Simulation summary

When monoclinic LiFeMoO4Cl (space group P2_1/m) is calculated with r²SCAN+U and HSE06, the static εr is 8.6.
When orthorhombic ScFeSi (space group Pnma) is calculated with DFT-r2SCAN, the vibrational free energy at 50 K is 44 meV per atom, the vibrational free energy at 100 K is 43 meV per atom, the vibrational free energy at 200 K is 31 meV per atom, the vibrational free energy at 298 K is 10 meV per atom, the vibrational free energy at 600 K is -95 meV per atom and the vibrational free energy at 1000 K is -293 meV per atom.
We ran PBEsol + spin-orbit coupling on tetragonal BaIr2P2 (space group I4/mmm) and found that its a-axis resistivity at 300 K is 40 μΩ-cm and its c-axis resistivity at 300 K is 43 μΩ-cm.
We ran DFT-r2SCAN on orthorhombic Cu2GeS3 (copper germanium sulphide) (space group Cmc2_1) and found that its mean force-constant self-term for Cu is 67 N/m, its mean force-constant self-term for Ge is 216 N/m and its mean force-constant self-term for S is 154 N/m.